DFT results

According to r²SCAN+rVV10, a surface Mo atom (bonded to 10 Mo, and to Ru of the adsorbate; level with the adsorbate-free surface's top heavy atom; one of 2 alike) beside intact adsorbed Ru(EtCp)2 on adsorbate-free Mo(110) (coverage 0.89 per nm²) (remark: partly dissociated, with a bond stretched by over 18%) has a shortest bond length Mo-Mo of 2.66 Å, a longest bond length Mo-Mo of 3.19 Å and a bond length Mo-Ru (to the adsorbate) of 3.03 Å.